Simulation summary

| Compound | Space group | Method | Bulk modulus [GPa] | measured |
|---|---|---|---|---|
| Ge | - | DFT-PBEsol | 68 | bulk modulus 75 GPa (diamond, 300 K) |
| In2PSb | R3m | PET-MAD-S 1.6 (machine-learned potential) | 52 | - |
| hexagonal Cu5In3 intermetallic | P-6m2, hexagonal | SevenNet-0 (machine-learned potential) | 97 | - |
| cubic B4P3N | P-43m, cubic | SevenNet-l3i5 (machine-learned potential) | 158 | - |